Computed values

| compound | system | functional | remark | calculated band gap [eV] |
|---|---|---|---|---|
| a parallel bilayer of BN in Ab Bc stacking | under a vertical pressure of 4 GPa, sites lettered from the bottom, anions in capitals | HSE06 on r2SCAN+rVV10 geometries | not checked against measurements | 5.72 |